Computed values

| Formula | Case | Theory | Remark | Initial-state ΔBE(In 1s) vs. the In mean in the defect-free film [eV] | Initial-state chemical shift of the In 1s XPS binding energy from the same atom's defect-free value [eV] |
|---|---|---|---|---|---|
| non-crystalline InGaZnO4 formed by cooling at 3 kelvin per picosecond | In atom (bonded to 6 O; to 5 O without the defect; 3.10 Å from the defect) at an O vacancy holding one H (charge +1; as H on metal; the missing O was bonded to 3 In and 1 Zn; nearest metals Zn at 2.0 Å, In at 2.0 Å, In at 2.7 Å, In at 3.1 Å and Ga at 3.3 Å) | r²SCAN | not checked against measurements; a learned potential made the glass; without the cell's charged background, about 0.2 eV higher per unit of positive charge; with the core hole its sign may differ | -0.11 | 0.16 |